La₂HfZrO₇ (Imma, no. 74), neutral point defect V_{O} (next to 1 Hf and 1 Zr), 44-site supercell; DD-RSH-CAM; calculated largest energy gap near the Fermi level: 4.036 eV; calculated HOMO-LUMO gap: 2.533 eV
In₃Te₄ (R3̄m, no. 166), point defect Cr_{In} (site 1 of 2), 1 out of 12; HSE06; net magnetic moment of the simulation cell (spin only): 3.55 Bohr magnetons; maximum local spin moment: 3.800 Bohr magnetons
ZrTiCu (P4/nmm), Ag substituting for Ti, 1 in 8; r²SCAN+rVV10+SOC; density of states within about 0.4 eV of the Fermi energy: 0.883 states/eV per atom
Sc2HfIr2 (P-3m1), (11-20) surface, 6.7 Å film; optB88-vdW; work function: 4.0 eV
MoPt₆Ni₅ (Immm, no. 71); PET-OMat-S (machine-learned potential); lowest zone-center optical phonon frequency (negative if imaginary): 79.51 1/cm
MgV₄O₁₀ (P1̄, no. 2); PBEsol+DMFT; largest persistent d-electron local moment in the paramagnet: 0.951 Bohr magnetons; max. d-shell μ_inst: 1.569 Bohr magnetons
Ti₂CuH₂ (I4/mmm, no. 139); r²SCAN; calculated bandgap energy: 0.0 eV
Ti₂V₃Mo₂ (C2/m, no. 12); PET-MAD-S 1.6 (machine-learned potential); volume per atom: 15 Å^3/atom